We ran DFT-PBEsol on Ti₄C₃N [R3̄m] and found that its electronic DOS in a window of about ±0.4 eV centered on the Fermi energy is 0.214 states/eV per atom.
We ran DFT (LDA) on VSSe [P6₃mc] and found that its electronic DOS in a window of about ±0.4 eV centered on the Fermi energy is 0.646 states/eV per atom.
We ran DFT-r2SCAN on tungsten molybdenum telluride (WMo₃Te₈) [Pm] and found that its electronic DOS in a window of about ±0.4 eV centered on the Fermi energy is 0.275 states/eV per atom.
We ran DFT-PBEsol on Sn substituting for Co in NiCo2S4 [I41/amd] (1 in 8) and found that its electronic DOS in a window of about ±0.4 eV centered on the Fermi energy is 0.583 states/eV per atom.
We ran PBE+D3(BJ) on the neutral Sn_V defect in vanadium tin selenide (VSnSe₄) [P2/m] (cell size N_atoms = 24) and found that its electronic DOS in a window of about ±0.4 eV centered on the Fermi energy is 0.517 states/eV per atom, its DOS spin polarization near EF is 5.85 %, its cell spin magnetic moment is 0.338 μ_B and its largest local spin magnetic moment μ_spin is 1.181 μ_B.
We ran rev-vdW-DF2 on the Sb_Se defect (next to 3 W) in tungsten tin selenide (WSnSe₄) [P6̄m2] (25% Sb-doped) (remark: doubtful: the average over energy may be far from the value at the Fermi level itself, and can even change the other way) and found that its electronic DOS in a window of about ±0.4 eV centered on the Fermi energy is 0.381 states/eV per atom.
When Al substituting for Sn (4-fold site) in Sn2Si4C5Ge [Pm] (1 in 4) is calculated with DFT-PBEsol, the electronic DOS in a window of about ±0.4 eV centered on the Fermi energy is 0.082 states/eV per atom.
When Si₃C [P4̄m2] (ε_biaxial = +1.2%, strain plane (001)) is calculated with r²SCAN+rVV10, the electronic DOS in a window of about ±0.4 eV centered on the Fermi energy is 0.097 states/eV per atom.
When the Sb_In defect in La-In compound LaIn₃ [Pm3̄m] (4.17% Sb-doped) is calculated with DFT-PBE, the electronic DOS in a window of about ±0.4 eV centered on the Fermi energy is 0.455 states/eV per atom.
When Pb₂SnSi₃Ge₆ [Cm] is calculated with DFT (LDA), the electronic DOS in a window of about ±0.4 eV centered on the Fermi energy is 0.068 states/eV per atom and the enthalpy of mixing ΔH_mix from the Cm end members SnSiGe₂ and PbSiGe₂ is 2.904 meV per atom.
We ran revPBE on epsilon-Fe (remark: doubtful) and found that its electronic DOS in a window of about ±0.4 eV centered on the Fermi energy is 1.336 states/eV per atom.
We ran WC on Y4InCu3 [Im-3m] and found that its electronic DOS in a window of about ±0.4 eV centered on the Fermi energy is 0.863 states/eV per atom.
We ran AM05 on the Zr_La defect in La-Al compound LaAl₆ [P4/nbm] (on 1 of 4 sublattice sites) and found that its electronic DOS in a window of about ±0.4 eV centered on the Fermi energy is 0.321 states/eV per atom.
We ran rSCAN on Nb substituting for W in WMo2 [P-3m1] (under +1.2% of biaxial strain in the (0001) plane ({111} on the underlying cubic axes), 25% Nb) and found that its electronic DOS in a window of about ±0.4 eV centered on the Fermi energy is 0.522 states/eV per atom.
We ran DFT-PBE on the Sn_Al defect (next to 6 Al and 6 Mn) in vanadium manganese aluminum carbide (VMnAlC) [P6̄m2] (12.5% Sn-doped) and found that its electronic DOS in a window of about ±0.4 eV centered on the Fermi energy is 0.758 states/eV per atom, its DOS spin polarization near EF is 5.42 %, its cell spin magnetic moment is 11.28 μ_B and its largest local spin magnetic moment μ_spin is 1.548 μ_B.
We ran rVV10 on the neutral Ge_Si defect (next to 3 Ge, 2 Si and 5 W) in W₂GeSi₃ [Amm2] (cell size N_atoms = 36) and found that its electronic DOS in a window of about ±0.4 eV centered on the Fermi energy is 0.182 states/eV per atom.